First-principles data

Formula & System & Functional & Remark & Bond length averaged over the stretching bonds [Å] \\
\hline
α-cristobalite SiO$_{2}$(101) with a single-silanol density of 4.9 nm⁻² & band of the symmetric C-H stretch of CH3 bonded to Al (one mode per cell) at the reacting site after the step O-SiMe3* + AlMe2(OiPr) → O-AlMe(OiPr)* + SiMe4 (earlier: SiMe3(NMe2) binds at O-H and loses NMe2 as HNMe2), 1.6 nm² cell & rev-vdW-DF2 & the product may have lower forms & 1.104 \\
clean 2×1-reconstructed Ge(001) surface & band of the antisymmetric P-H stretch of PH2 bonded to Ge (one mode per cell) at the reacting site after the step PH3(g) → PH2* + H* (at the two atoms of one dimer (bare Ge and bare Ge)), 2.6 nm² cell & rev-vdW-DF2 & the product may have lower forms & 1.437 \\
clean Ir(111) surface & band of the antisymmetric Si-C stretch of CH3 bonded to Si (mixed with the rock of CH3 bonded to Si; one mode per cell) at the reacting site after the step SiMe3* → SiMe2* + Me* (earlier: SiMe3(NMe2) dissociates at its bond to NMe2), 1.0 nm² cell & rev-vdW-DF2 & the product may have lower forms & 1.896 \\
β-Si$_{3}$N$_{4}$(0001) with 6.0 NH$_{2}$/nm² and 6.0 NH/nm² & band of the antisymmetric N-H stretch of weakly hydrogen-bonded NH2 bonded to Hf and Si (one mode per cell) at the reacting site before the step N-Hf(NH2)(NEtMe)2* + NH3 → N-Hf(NH2)2(NEtMe)* + HNEtMe (earlier: Hf(NEtMe)4 binds at N-H and loses NEtMe as HNEtMe, then NH3 replaces the grafted group's NEtMe with NH2, releasing HNEtMe), 1.5 nm² cell & DFT-PBEsol & - & 1.026 \\